Computed values

Si(CH3)3 + HBr abstraction channel of the gas-phase Br + SiH(CH3)3 reaction by collision-limit rate theory on PW6B95-D3(BJ)//ωB97X-D3(BJ) (remark: no saddle was found, and the real rate may be far lower) → decadic logarithm of an upper limit on the reaction rate constant in cm³ per molecule per second at 100 °C in the high-pressure limit -11.7, decadic logarithm of an upper limit on the reaction rate constant in cm³ per molecule per second at 200 °C in the high-pressure limit -10.9, decadic logarithm of an upper limit on the reaction rate constant in cm³ per molecule per second at 300 °C in the high-pressure limit -10.4, decadic logarithm of an upper limit on the reaction rate constant in cm³ per molecule per second at 400 °C in the high-pressure limit -10.0
protolytic ligand substitution of InCl3(g) with CH3CH(CH3)OH(g) that produces In(CH3CH(CH3)O)Cl2(g) and releases HCl(g) by collision-limit rate theory on PBE0-D3(BJ)//ωB97X-D3(BJ) (remark: the same calculation in ωB97M-V missed its lab check on rates; no saddle was found, and the real rate may be far lower) → decadic logarithm of an upper limit on the reaction rate constant in cm³ per molecule per second at 100 °C in the high-pressure limit -21.5, decadic logarithm of an upper limit on the reaction rate constant in cm³ per molecule per second at 200 °C in the high-pressure limit -19.2, decadic logarithm of an upper limit on the reaction rate constant in cm³ per molecule per second at 300 °C in the high-pressure limit -17.8, decadic logarithm of an upper limit on the reaction rate constant in cm³ per molecule per second at 400 °C in the high-pressure limit -16.8
the gas-phase protolysis Ta(NH2)3F2 + NH3 → Ta(NH2)4F + HF by collision-limit rate theory on PBE0-D3(BJ)//ωB97X-D3(BJ) (remark: the same calculation in ωB97M-V missed its lab check on rates; no saddle was found, and the real rate may be far lower) → decadic logarithm of an upper limit on the reaction rate constant in cm³ per molecule per second at 100 °C in the high-pressure limit -23.8, decadic logarithm of an upper limit on the reaction rate constant in cm³ per molecule per second at 200 °C in the high-pressure limit -20.7, decadic logarithm of an upper limit on the reaction rate constant in cm³ per molecule per second at 300 °C in the high-pressure limit -18.7, decadic logarithm of an upper limit on the reaction rate constant in cm³ per molecule per second at 400 °C in the high-pressure limit -17.3
ligand-exchange pathway from Hf(C2H5)F3 + Zn(C2H5)2 to Hf(C2H5)2F2 + Zn(C2H5)F in the gas phase by collision-limit rate theory on CCSD(T)//ωB97X-D3(BJ) (remark: not checked against measurements; no saddle was found, and the real rate may be far lower) → decadic logarithm of an upper limit on the reaction rate constant in cm³ per molecule per second at 100 °C in the high-pressure limit -26.3, decadic logarithm of an upper limit on the reaction rate constant in cm³ per molecule per second at 200 °C in the high-pressure limit -22.8, decadic logarithm of an upper limit on the reaction rate constant in cm³ per molecule per second at 300 °C in the high-pressure limit -20.4, decadic logarithm of an upper limit on the reaction rate constant in cm³ per molecule per second at 400 °C in the high-pressure limit -18.8
SiH3N(CH2)(CH3) + HBr abstraction channel of the gas-phase Br + SiH3N(CH3)2 reaction by collision-limit rate theory on CCSD(T)//ωB97X-D3(BJ) (remark: this method's rates of abstraction were about tenfold off measurements; no saddle was found, and the real rate may be far lower) → decadic logarithm of an upper limit on the reaction rate constant in cm³ per molecule per second at 100 °C in the high-pressure limit -10.2, decadic logarithm of an upper limit on the reaction rate constant in cm³ per molecule per second at 200 °C in the high-pressure limit -9.8, decadic logarithm of an upper limit on the reaction rate constant in cm³ per molecule per second at 300 °C in the high-pressure limit -9.5, decadic logarithm of an upper limit on the reaction rate constant in cm³ per molecule per second at 400 °C in the high-pressure limit -9.4
gas-phase reaction ScBr2Cl + HCl → ScBrCl2 + HBr by collision-limit rate theory on CCSD(T)//ωB97X-D3(BJ) (remark: the same calculation in ωB97M-V missed its lab check on rates; no saddle was found, and the real rate may be far lower) → decadic logarithm of an upper limit on the reaction rate constant in cm³ per molecule per second at 100 °C in the high-pressure limit -9.9, decadic logarithm of an upper limit on the reaction rate constant in cm³ per molecule per second at 200 °C in the high-pressure limit -9.8, decadic logarithm of an upper limit on the reaction rate constant in cm³ per molecule per second at 300 °C in the high-pressure limit -9.7, decadic logarithm of an upper limit on the reaction rate constant in cm³ per molecule per second at 400 °C in the high-pressure limit -9.7
ligand-exchange pathway from ScH2Cl + AlH3 to ScH3 + AlH2Cl in the gas phase by collision-limit rate theory on PBE0-D3(BJ)//ωB97X-D3(BJ) (remark: not checked against measurements; no saddle was found, and the real rate may be far lower; the pair may be trapped as a complex) → decadic logarithm of an upper limit on the reaction rate constant in cm³ per molecule per second at 100 °C in the high-pressure limit -19.2, decadic logarithm of an upper limit on the reaction rate constant in cm³ per molecule per second at 200 °C in the high-pressure limit -17.1, decadic logarithm of an upper limit on the reaction rate constant in cm³ per molecule per second at 300 °C in the high-pressure limit -15.7, decadic logarithm of an upper limit on the reaction rate constant in cm³ per molecule per second at 400 °C in the high-pressure limit -14.7
formation of Mo(SiHCl2)Cl3 from MoCl4 and SiHCl via gas-phase insertion by collision theory for hard spheres 5 Å across (remark: not checked against measurements; no saddle was found, and the real rate may be far lower; may be far slower at low pressure) → decadic logarithm of an upper limit on the reaction rate constant in cm³ per molecule per second at 100 °C in the high-pressure limit -9.5, decadic logarithm of an upper limit on the reaction rate constant in cm³ per molecule per second at 200 °C in the high-pressure limit -9.5, decadic logarithm of an upper limit on the reaction rate constant in cm³ per molecule per second at 300 °C in the high-pressure limit -9.4, decadic logarithm of an upper limit on the reaction rate constant in cm³ per molecule per second at 400 °C in the high-pressure limit -9.4
gas-phase oxidative addition Rh(MeCp) + GeH4 → RhH(GeH3)(MeCp) by collision theory for hard spheres 5 Å across (remark: not checked against measurements; no saddle was found, and the real rate may be far lower; one step's saddle wasn't found in DFT; needs a change of spin, so may be far slower; may be far slower at low pressure) → decadic logarithm of an upper limit on the high-pressure rate constant k∞ (cm³ molecule⁻¹ s⁻¹) on the singlet potential energy surface at 100 °C -9.5, decadic logarithm of an upper limit on the high-pressure rate constant k∞ (cm³ molecule⁻¹ s⁻¹) on the singlet potential energy surface at 200 °C -9.5, decadic logarithm of an upper limit on the high-pressure rate constant k∞ (cm³ molecule⁻¹ s⁻¹) on the singlet potential energy surface at 300 °C -9.4, decadic logarithm of an upper limit on the high-pressure rate constant k∞ (cm³ molecule⁻¹ s⁻¹) on the singlet potential energy surface at 400 °C -9.4
gas-phase reaction ZrH3Cl + H2 → ZrH4 + HCl by collision-limit rate theory on r2SCAN-D4//ωB97X-D3(BJ) (remark: the same calculation in ωB97M-V missed its lab check on rates; no saddle was found, and the real rate may be far lower) → decadic logarithm of an upper limit on the reaction rate constant in cm³ per molecule per second at 100 °C in the high-pressure limit -40.1, decadic logarithm of an upper limit on the reaction rate constant in cm³ per molecule per second at 200 °C in the high-pressure limit -33.5, decadic logarithm of an upper limit on the reaction rate constant in cm³ per molecule per second at 300 °C in the high-pressure limit -29.2, decadic logarithm of an upper limit on the reaction rate constant in cm³ per molecule per second at 400 °C in the high-pressure limit -26.2
gas-phase ligand exchange CoCl2 + HN(CH3)2 → Co(N(CH3)2)Cl + HCl by collision-limit rate theory on r2SCAN-D4//ωB97X-D3(BJ) (remark: the same calculation in ωB97M-V missed its lab check on rates; no saddle was found, and the real rate may be far lower; the pair may be trapped as a complex) → decadic logarithm of an upper limit on the reaction rate constant in cm³ per molecule per second at 100 °C in the high-pressure limit -18.2, decadic logarithm of an upper limit on the reaction rate constant in cm³ per molecule per second at 200 °C in the high-pressure limit -16.3, decadic logarithm of an upper limit on the reaction rate constant in cm³ per molecule per second at 300 °C in the high-pressure limit -15.0, decadic logarithm of an upper limit on the reaction rate constant in cm³ per molecule per second at 400 °C in the high-pressure limit -14.0
the gas-phase insertion Ta(CH3)3Cl2 + SiF2 → Ta(SiClF2)(CH3)3Cl by collision-limit rate theory on r2SCAN-D4//ωB97X-D3(BJ) (remark: the same calculation in ωB97M-V missed its lab check on rates; no saddle was found, and the real rate may be far lower; may be far slower at low pressure) → decadic logarithm of an upper limit on the reaction rate constant in cm³ per molecule per second at 100 °C in the high-pressure limit -9.5, decadic logarithm of an upper limit on the reaction rate constant in cm³ per molecule per second at 200 °C in the high-pressure limit -9.5, decadic logarithm of an upper limit on the reaction rate constant in cm³ per molecule per second at 300 °C in the high-pressure limit -9.4, decadic logarithm of an upper limit on the reaction rate constant in cm³ per molecule per second at 400 °C in the high-pressure limit -9.4